{"formula": "arsenopyrite-type RuSbS", "xc": "DFT (LDA)", "remark": "doubtful: it includes the strain energy of another functional's geometry", "formation enthalpy [eV atom⁻¹]": -0.59}